When C11H11N3O2 [P-1] is calculated with r²SCAN+rVV10 shifted to the HSE06 gap, the calculated absorption onset relative to the band gap is 0.13 eV, the E$_{onset}$ (direct absorption, α = 10/μm) is 2.22 eV, the linear absorption coefficient (direct transitions, 589 nm) is 2.7 per μm and the ideal solar cell efficiency η (thickness L = 0.5 μm, direct absorption) is 19.9 %. When ordered Cd$_{0.5}$Zn$_{0.5}$S [Cm, monoclinic] is calculated with r²SCAN shifted to the HSE06 gap, the calculated absorption onset relative to the band gap is 0.07 eV, the E$_{onset}$ (direct absorption, α = 10/μm) is 3.80 eV, the linear absorption coefficient (direct transitions, 589 nm) is 0.00 per μm and the ideal solar cell efficiency η (thickness L = 0.5 μm, direct absorption) is 10.3 %. We ran r²SCAN shifted to the HSE06 gap on Mg$_2$ZnP$_2$ [P3m1, trigonal] and found that its calculated absorption onset relative to the band gap is 0.70 eV, its E$_{onset}$ (direct absorption, α = 10/μm) is 2.99 eV, its linear absorption coefficient (direct transitions, 589 nm) is 0.00 per μm and its ideal solar cell efficiency η (thickness L = 0.5 μm, direct absorption) is 9.8 %. When Tl5SbO5 [Cmc21] is calculated with r²SCAN shifted to the HSE06 gap, the calculated absorption onset relative to the band gap is 0.41 eV, the E$_{onset}$ (direct absorption, α = 10/μm) is 2.87 eV, the linear absorption coefficient (direct transitions, 589 nm) is 0.00 per μm and the ideal solar cell efficiency η (thickness L = 0.5 μm, direct absorption) is 11.6 %. We ran r²SCAN shifted to the HSE06 gap on Ba2BeN2 [I4/mmm] and found that its calculated absorption onset relative to the band gap is 0.32 eV, its E$_{onset}$ (direct absorption, α = 10/μm) is 2.66 eV, its linear absorption coefficient (direct transitions, 589 nm) is 5.1 per μm and its ideal solar cell efficiency η (thickness L = 0.5 μm, direct absorption) is 18.3 %. We ran r²SCAN+rVV10 shifted to the HSE06 gap on ZnSbI [Cmcm] and found that its calculated absorption onset relative to the band gap is 1.00 eV, its E$_{onset}$ (direct absorption, α = 10/μm) is 2.65 eV, its linear absorption coefficient (direct transitions, 589 nm) is 0.69 per μm and its ideal solar cell efficiency η (thickness L = 0.5 μm, direct absorption) is 16.2 %. We ran r²SCAN+U shifted to the HSE06 gap on FePdF$_6$ [R-3, rhombohedral] and found that its calculated absorption onset relative to the band gap is 0.28 eV, its E$_{onset}$ (direct absorption, α = 10/μm) is 3.99 eV, its linear absorption coefficient (direct transitions, 589 nm) is 0.00 per μm and its ideal solar cell efficiency η (thickness L = 0.5 μm, direct absorption) is 11.8 %. We ran r²SCAN+U+rVV10 shifted to the HSE06 gap on Na2TlCrCl8 [P2/m] and found that its calculated absorption onset relative to the band gap is 0.41 eV, its E$_{onset}$ (direct absorption, α = 10/μm) is 3.88 eV, its linear absorption coefficient (direct transitions, 589 nm) is 0.00 per μm and its ideal solar cell efficiency η (thickness L = 0.5 μm, direct absorption) is 5.8 %.